KGa3O5 in P2_12_12_1, #19 by r2SCAN -> G-modulus 33 GPa, elastic modulus 88 GPa
ScAs in P6_3/mmc, #194 by r2SCAN -> G-modulus 61 GPa, elastic modulus 150 GPa
Cs3LuAs2 in Ibam, #72 by r2SCAN -> atomic volume 42.5 Å³/atom
K3NaO in Pm-3m by r2SCAN -> G-modulus 9 GPa, elastic modulus 22 GPa